First-principles data

Q: What does transition-state theory on HSE06-D3(BJ)//r2SCAN+rVV10 give for BCl3 adsorbed on p(2×2) asymmetric-dimer structure of clean Si0.5Ge0.5(100) (1.22 nm² cell, gas at 10 Pa) (remark: not checked against measurements; one random arrangement of the alloy)?
A: The log10 of the equilibrium fractional coverage by the intact molecule, ignoring reactions (250 °C) is -6.6.

Task: estimate the transition-state theory on r2SCAN+rVV10 result for MoCl5 adsorbed on a full inhibitor layer of benzenethiol (bound by PhSH → C6H5* + S* + ½ H2; 2.0 per nm²), less one molecule per cell, on Mo (110), bare (1.54 nm² cell, gas at 10 Pa) (remark: not checked against measurements; with estimated vibrations).
Answer: log10 of the equilibrium fractional coverage by the intact molecule, ignoring reactions (400 °C) 0.0

Task: estimate the transition-state theory on HSE06-D3(BJ)//r2SCAN+rVV10 result for H2 adsorbed on amorphous Si3N4 with 4.3 NH2 and 4.3 NH per nm², carrying the product of N-H* + Ru(EtCp)(dmpd) → N-Ru(EtCp)* + Hdmpd (1.16 nm² cell, gas at 10 Pa) (remark: not checked against measurements; includes a rearrangement of the surface; one patch of a glass that a learned potential made; the precursor's own reaction is doubtful; the reference surface relaxed to a lower form; the slab has a lower form).
Answer: log10 of the equilibrium fractional coverage by the intact molecule, ignoring reactions (250 °C) -8.3

Task: estimate the transition-state theory on r2SCAN+rVV10 result for tricarbonyl(cycloheptatriene)molybdenum adsorbed on a full inhibitor layer of (dimethylamino)trimethylsilane (bound by SiMe3(NMe2) + H* → SiC3H9* + C2H7N; 2.7 per nm²), less one molecule per cell, on amorphous Al2O3 with 7.2 OH/nm² (1.11 nm² cell, gas at 10 Pa) (remark: not checked against measurements; one patch of a glass that a learned potential made; the slab has a lower form; with estimated vibrations).
Answer: log10 of the equilibrium fractional coverage by the intact molecule, ignoring reactions (250 °C) -6.3

Task: estimate the transition-state theory on ωB97M-V//r2SCAN+rVV10 result for PCl3 adsorbed on dehydrated surface of amorphous SiO2 bearing strained, exposed Si centers and 1.4 free OH groups per square nanometer (1.45 nm² cell, gas at 10 Pa) (remark: not checked against measurements; one patch of a glass that a learned potential made; the slab has a lower form).
Answer: log10 of the equilibrium fractional coverage by the intact molecule, ignoring reactions (250 °C) -6.5

Q: What does transition-state theory on rev-vdW-DF2//r2SCAN+rVV10 give for Mo(C6H6)2 adsorbed on a full inhibitor layer of bis(dimethylamino)dimethylsilane (bound by SiMe2(NMe2)2 → SiC4H12N* + C2H6N*; 1.1 per nm²) on bare TiN(100) (1.78 nm² cell, gas at 10 Pa) (remark: not checked against measurements; a structure isn't fully relaxed; its electronic state is in doubt; with estimated vibrations)?
A: The log10 of the equilibrium fractional coverage by the intact molecule, ignoring reactions (250 °C) is -7.6.

Task: estimate the transition-state theory on HSE06-D3(BJ)//r2SCAN+rVV10 result for tetrakis(tert-butoxo)hafnium adsorbed on a-MoO3 surface (4.1 OH nm⁻²) representing the native oxide of molybdenum (1.46 nm² cell, gas at 10 Pa) (remark: not checked against measurements; one patch of a glass that a learned potential made).
Answer: log10 of the equilibrium fractional coverage by the intact molecule, ignoring reactions (250 °C) -9.7

Q: What does transition-state theory on rev-vdW-DF2//r2SCAN+rVV10 give for MoCl5 adsorbed on a full inhibitor layer of trimethoxy(propyl)silane (bound by Si(nPr)(OMe)3 → SiC5H13O2* + CH2O* + ½ H2; 2.0 per nm²), less one molecule per cell, on W (110), bare (1.48 nm² cell, gas at 10 Pa) (remark: not checked against measurements; its electronic state is in doubt; the reference layer relaxed to a lower form; with estimated vibrations)?
A: The log10 of the equilibrium fractional coverage by the intact molecule, ignoring reactions (400 °C) is 0.0.

Q: What does transition-state theory on r2SCAN+rVV10 give for MoCl5 adsorbed on a full inhibitor layer of acetylacetone (enol) (bound by Hacac → C5H7O2* + ½ H2; 2.4 per nm²), less one molecule per cell, on Pt (111), bare (1.67 nm² cell, gas at 10 Pa) (remark: not checked against measurements; with estimated vibrations)?
A: The log10 of the equilibrium fractional coverage by the intact molecule, ignoring reactions (400 °C) is 0.0.

Task: estimate the transition-state theory on r2SCAN+rVV10 result for HfCl4 adsorbed on a full inhibitor layer of diethyl sulfide (bound by Et2S → C2H5S* + C2H5*; 2.5 per nm²) on Ru (0001), bare (1.57 nm² cell, gas at 10 Pa) (remark: not checked against measurements; the inhibitors move aside, over an unknown barrier; with estimated vibrations).
Answer: log10 of the equilibrium fractional coverage by the intact molecule, ignoring reactions (250 °C) 0.0

Task: estimate the transition-state theory on r2SCAN+rVV10 result for HfCl4 adsorbed on a full inhibitor layer of butanethiol (bound by BuSH + OH* → C4H9S* + H2O; 5.6 per nm²), less one molecule per cell, on Cu2O(100) with 5.6 bridging OH/nm² (model of native copper oxide) (1.43 nm² cell, gas at 10 Pa) (remark: not checked against measurements; with estimated vibrations).
Answer: log10 of the equilibrium fractional coverage by the intact molecule, ignoring reactions (250 °C) -9.5

Task: estimate the transition-state theory on HSE06-D3(BJ)//r2SCAN+rVV10 result for MoO2Cl2 adsorbed on a full inhibitor layer of bis(dimethylamino)dimethylsilane (bound by SiMe2(NMe2)2 + H* → SiC4H12N* + C2H7N; 2.3 per nm²), less one molecule per cell, on hydroxylated m-ZrO2(-111) surface (4.5 bridging OH/nm²) (1.33 nm² cell, gas at 10 Pa) (remark: not checked against measurements; with estimated vibrations).
Answer: log10 of the equilibrium fractional coverage by the intact molecule, ignoring reactions (400 °C) 0.0

Q: What does transition-state theory on optB88-vdW//r2SCAN+rVV10 give for MoOF4 adsorbed on Co (0001), bare (0.84 nm² cell, gas at 10 Pa) (remark: not checked against measurements; the adsorbed molecule has a nearly broken bond)?
A: The log10 of the equilibrium fractional coverage by the intact molecule, ignoring reactions (250 °C) is -2.0.

Task: estimate the transition-state theory on optB88-vdW//r2SCAN+rVV10 result for (dimethylamino)trimethylsilane adsorbed on amorphous InGaZnO4 with 6.9 OH/nm² (1.16 nm² cell, gas at 10 Pa) (remark: not checked against measurements; one patch of a glass that a learned potential made; the slab has a lower form).
Answer: log10 of the equilibrium fractional coverage by the intact molecule, ignoring reactions (250 °C) -4.7

Q: What does transition-state theory on HSE06-D3(BJ)//r2SCAN+rVV10 give for (cyclopentadienyl)tris(dimethylamido)hafnium adsorbed on AlN(0001) with a mixed 3:1 NH2:NH3 termination, one group on every top Al atom (1.00 nm² cell, gas at 10 Pa) (remark: not checked against measurements; the polar slab has an unscreened field)?
A: The log10 of the equilibrium fractional coverage by the intact molecule, ignoring reactions (250 °C) is -8.1.

Q: What does transition-state theory on optB88-vdW//r2SCAN+rVV10 give for bis(dimethylamino)dimethylsilane adsorbed on amorphous HfO2 with 6.7 OH/nm² (1.19 nm² cell, gas at 10 Pa) (remark: not checked against measurements; one patch of a glass that a learned potential made)?
A: The log10 of the equilibrium fractional coverage by the intact molecule, ignoring reactions (250 °C) is -4.7.